First-principles data

- C1 Ge1 Si2 (space group #186): AM05 (remark: doubtful: it includes the strain energy of another functional's geometry) energy of mixing from SiC and SiGe in the P63mc structure 469.1 meV/atom
- HfZrO4 (space group I41/a), neutral Hf vacancy, 24-atom cell: PBEsol mean outward shift of the defect site's first shell of neighbours 0.277 Å, largest shift of a host atom 0.365 Å